crystal, symmetry, method, closest Mg–Au contact distance [Å], closest Hf–Au contact distance [Å]
Au6 Hf2 Mg1, C2/m, DFT-r2SCAN, 2.82, 2.85